Calculated properties

Crystal; Symmetry; Case; Theory; Remark; Result
LaH2Br; R-3m; at 4.5 GPa; HSE06+D3; without LO-TO splitting; top zone-centre optical mode 1202 1/cm
LaPtAu2; I4/mmm; -; LDA; -; "D(E) averaged from about 0.2 eV below to about 0.2 eV above E_F 0.411 states/eV per atom; mean magnitude of the group velocity on the Fermi surface 5.049 10⁵ m/s"
TiV4AlC2; P-6m2; -; r2SCAN; -; heat of formation -0.5 eV/atom
LiNaAl2S4; I-4; -; HSE06; -; cell volume per atom 21 Å³/atom
Mg4PdGa; I422; -; LDA; -; computed electronic band gap 0.0 eV
POCl; P4/nmm; -; SCAN+rVV10; -; heat of formation -0.7 eV/atom
BeZnCd2S2Se2; Pm; -; PBEsol; -; static dielectric constant κ 10
Ca3SeC3; P-6m2; +1% biaxial strain in the (0001) plane; HSE06; -; strain component in the direction normal to (0001) -0.276 %